According to r2SCAN-D4//PBE0-D3(BJ), the gas-phase reaction B(NEtMe)3 + NH3 → B(NH2)(NEtMe)2 + HNEtMe (remark: not checked against measurements; the barrier from the reactants' complex may be much higher) has an enthalpy of activation at 298 K (one step, relative to separated reactants) of 109.9 kJ/mol.

At the LDA level, a stack of α-In2Se3 (fourfold side up), α-In2Se3 (fourfold side down) and α-In2Se3 (fourfold side down) (bottom to top) in AcBbA BcCaB CaAbC stacking (stacking order: bottom → top, anions: uppercase) (remark: not checked against measurements; rough, as the gap is nearly or fully closed) shows a vdW gap d_vdW between layers 1 and 2 from the bottom (atomic plane to atomic plane) of 2.883 angstrom and a vdW gap d_vdW between layers 2 and 3 from the bottom (atomic plane to atomic plane) of 2.749 angstrom.

At the r2SCAN level, F at the Σ5 (310)[001] symmetric tilt grain boundary in bcc Mo (one solute atom per 0.78 nm²) (remark: only its sign was checked against measurements) shows an effect of solute on work of separation, per solute atom, Rice-Wang (positive = cohesion-enhancing, negative = embrittling), without solute rearrangement to other surface sites of -3.34 eV and a ΔW_sep (solute at its as-cleaved surface site) of -0.68 J/m2.

At the DD-PBE0 level, fluorine substituting for oxygen in amorphous indium gallium zinc oxide (In:Ga:Zn = 3:1:2) (O site, defect-free cell: d(O–Ga) = 1.85 Å, d(O–Zn) = 2.02, 2.05 Å, d(O–In) = 2.11 Å) (remark: a learned potential made the glass; not checked against measurements; one site in one model) shows a ΔE_rxn of O vacancy filling (½F2 reference, charge 0 → +1, EF = EC, negative when favored) of -3.65 eV and a ΔE_rxn of O vacancy filling (½F2 reference, charge +2 → +1, EF = EC, negative when favored) of -3.71 eV.

At the RPBE//rev-vdW-DF2 level, decomposition of adsorbed CCHCH(O)CC to adsorbed CCCHO and adsorbed CHC on the Ru(10-15) surface shows a transition-state energy relative to the adsorbed reactant of 0.80 eV.

At the PBEsol level, In segregant at the Al-terminated Mo(110)/α-Al2O3(0001) coincidence interface (1 solute per 0.77 nm², 11:4 surface unit cell match, twist angle 7.1°, Al2O3 strain 2.4% and -3.9%) (remark: not checked against measurements; an idealized interface, with no sites tried inside the Al2O3; the cell's two interfaces act on each other across the thin layer) shows a solute segregation energy to the lowest-energy site from a substitutional site in bulk Mo (negative if bound) of -1.09 eV.

At the rev-vdW-DF2 level, an ordered monolayer of the carboxylic acid C9H18O2 (R-COOH → RCOO* + ½ H2, R = octyl) on unfunctionalized TiN(100) (Γ = 4.48 molecules nm⁻², 2/cell) shows a number of gauche defects in the tails of 0 per cell, an average number of bonds to the surface of 2 per molecule and a bond length ⟨r(O_mol–Ti_surf)⟩ of 2.07 angstrom.

At the RPBE level, a Ru adatom on Ni(100) (remark: the same calculation in r2SCAN+rVV10 missed its lab check on metal adatoms) shows an adsorption energy relative to the free atom (negative = bound) of -4.523 eV.

According to optB88-vdW//r2SCAN+rVV10, the reaction CoCp(CO)2 → Co(C5H5)(CO)* + CO (CoCp(CO)2 = dicarbonyl(cyclopentadienyl)cobalt) on NH2/NH-terminated amorphous Si3N4 (4.3 NH2/nm², 4.3 NH/nm²) (1.16 nm² supercell) (remark: not checked against measurements; its edge-sharing tetrahedra may be unusually reactive; one patch of a glass that a learned potential made; the slab has a lower form) has a reaction energy with the products still adsorbed, referenced to the separated reactants of 0.38 eV, a reaction energy to the fully separated products, referenced to the separated reactants of 0.71 eV and a by-product desorption energy of 0.33 eV.

According to r2SCAN+rVV10, (Mg, Ta) co-doped anatase TiO2 (2 Mg_Ti + 4 Ta_Ti in 12 f.u.) (lowest-energy arrangement identified, zero stress, space group P-1) (remark: not checked against measurements) has an O contribution to the valence band maximum of 0.97, a Ti contribution to the conduction band minimum of 0.80, a Ta contribution to the conduction band minimum of 0.12 and an O contribution to the conduction band minimum of 0.08.

According to RPBE//rev-vdW-DF2, the surface reaction AlI3* + CoCl2* ⟶ AlClI3* + CoCl* on the Al/Co-terminated CoAl(110) slab (remark: an adsorbate has partly split; close to its periodic image, so may depend on the cell's size; only an estimate, as no saddle converged) has an E_act vs. separately adsorbed reactants of 0.68 eV.

At the r2SCAN level, GaN (space group P63mc) with 1.39% S occupancy of the N sites (6.1×10²⁰ S atoms per cm³) (neutral dopants in a periodic supercell, undoped r2SCAN lattice parameters, without SOC) (remark: the same calculation in HSE06 missed its lab check) shows an optical effective mass for E ∥ c (pure host, rigid bands, equal electron count) of 0.343 m_e and a conductivity effective mass perpendicular to c (pristine host, rigid-band model, same electron density) of 0.386 m_e.

At the r2SCAN with semicore states level, an O atom (bonded to 3 In at 2.04 Å) in amorphous In-Ga oxide (In:Ga = 3:1) (defect-free, quenched sample 1) (remark: such values missed their lab check; a learned potential made the glass) shows a ¹⁷O quadrupole coupling C_Q (eQV_zz/h) of 4.74 MHz.

According to rev-vdW-DF2//r2SCAN+rVV10, the reaction O-H* + Mo(PhEt)2 → O-Mo(PhEt)(PhEt·H)* (Mo(PhEt)2 = bis(ethylbenzene)molybdenum) at a full inhibitor layer of bis(dimethylamino)dimethylsilane (bound by SiMe2(NMe2)2 + H* → SiC4H12N* + C2H7N; 1.8 per nm²), less one molecule per cell, on amorphous Al2O3 with 7.2 OH per nm² (1.11 nm² cell) (remark: not checked against measurements; an unconfirmed saddle; crowded by its periodic images; one patch of a glass that a learned potential made; the slab has a lower form) has a surface reaction barrier starting from the adsorbed state of 1.63 eV.

According to ωB97M-V//ωB97X-D3(BJ), the gas-phase dissociation Sn(NMe2)2⁺ → Sn(NMe2) + NMe2⁺ (remark: not checked against measurements; a ground state's spin is unsure; the ion is taken intact, though it has a lower isomer) has a dissociation energy D_0 of 4.22 eV.

At the one-shot HSE06 on r2SCAN+rVV10 orbitals and geometries level, a t-ZrO2 (112) slab in vacuum (P42/nmc, 8 cation layers) (indexed with a = 3.6 Å, b = 3.6 Å, c = 5.2 Å, 1 × (O → 2 Cl) per 37 Å² surface cell on each side) (remark: not checked against measurements; it may have no barrier to the lower form; only metastable) shows a surface energy per unit area (mean of both faces, relative to the crystal and free HCl and H2O at 0 K) of 0.43 J/m2, a ΔE vs. bulk m-phase (P21/c) and free HCl and H2O at 0 K of 221.3 meV per cation, a formation energy of the Cl-substituted slab from the clean slab and HCl with loss of H2O, per O replaced by 2 Cl (negative if favourable) of -2.708 eV and an ionization potential change ΔI compared with the bare slab (bulk valence band top to vacuum level, both faces averaged) of 2.91 eV.

At the HSE06 level, the Te–vacancy complex (Te_{Ge}–V_{Ge}) in Ge (in the lowest-energy configuration along its migration path) (remark: the same calculation in r2SCAN missed its lab check) shows a lowest principal value of the elastic dipole tensor for q = -2, EF = E_VBM (positive = expansive) of -3.6 eV, an intermediate principal component of the defect elastic dipole in charge state -2, Fermi energy at the valence-band maximum, positive for a defect that expands the host of -2.4 eV and a largest principal value of the elastic dipole tensor in charge state -2 with the Fermi level at the VBM (positive for lattice expansion) of -2.4 eV.

According to r2SCAN-D4//ωB97X-D3(BJ), the gas-phase dissociative ionization e⁻ + tBuSH → (CH3)2CSH⁺ + CH3 + 2 e⁻ (parent molecule: tert-butanethiol) (remark: not checked against measurements) has a reaction threshold energy from thermochemistry at 0 K of 9.58 eV.

According to ωB97M-V//ωB97X-D3(BJ), the gas-phase dissociation Zn(CH2Ph)Cl → Zn(CH2Ph) + Cl (remark: not checked against measurements) has a BDE at 0 K of 4.58 eV.

At the HSE06 on r2SCAN geometries level, an O atom (bonded to 2 In and 1 Ga; 2.63 Å from the defect) at an O vacancy (charge 0; the missing O was bonded to 1 In and 2 Ga; nearest metals Ga at 1.6 Å, In at 2.2 Å, Ga at 3.1 Å, Ga at 3.7 Å and In at 3.8 Å) in amorphous In-Ga oxide (In:Ga = 1:1) (remark: such values missed their lab check; a learned potential made the glass; the sign means little, as η is near 1) shows a ¹⁷O quadrupole coupling C_Q (eQV_zz/h) of 4.81 MHz.

At the r2SCAN+rVV10//rev-vdW-DF2 level, MoO(OH)Cl* dissociation to Mo(OH)Cl* and O* on the Mo/N termination of β-Mo2N(001) (remark: the same calculation in rev-vdW-DF2 missed its lab check) shows a transition-state energy relative to the adsorbed reactant of 1.33 eV.

At the LAK on r2SCAN geometries level, an O atom (bonded to 3 Ga at 1.85 to 1.96 Å) in a-Ga-Zn-O (cation ratio Ga:Zn = 5:1) (defect-free quenched configuration #2) (remark: such values missed their lab check; a learned potential made the glass) shows a ¹⁷O quadrupole coupling C_Q (eQV_zz/h) of 5.33 MHz.

According to r2SCAN+rVV10, a free-standing (011) film of 8 cation layers cut from antipolar orthorhombic (Pbca) HfO2 (indexed on a 10.0 × 5.2 × 5.0 Å cell, with 3 H2O taken up on each face per 72 Å² cell) (remark: not checked against measurements) has an average bond length in cation layer 1 from the surface (averaged over both surfaces) of 2.088 angstrom, an average bond length in cation layer 2 from the surface (averaged over both surfaces) of 2.133 angstrom, an average bond length in cation layer 3 from the surface (averaged over both surfaces) of 2.131 angstrom and an average bond length in cation layer 4 from the surface (averaged over both surfaces) of 2.133 angstrom.

According to r2SCAN on r2SCAN+rVV10 geometries, one Cl2 molecule in p-OSG (SiCOH) with 2 CH3 per 3 Si (cell composition Si27C18O45H54) (remark: not checked against measurements; the glass is a bond-switching model; for the intact gas, which may also react with the glass; in some cells what the saddle joins is unconfirmed, or one of the path's saddles is unconfirmed, so the barrier may be too low, or the top is approximate, as no saddle converged, or a lower path may be missing, or the barrier is only a lower bound for its path) has a median of ETS − E_gas for permeation over 5 cells (TS: highest point of the easiest path through the glass, gas: free-gas reference state) of -0.07 eV and an activation energy for diffusion, from the most stable site to the top of the easiest path through the glass (median of 5 cells) of 0.15 eV.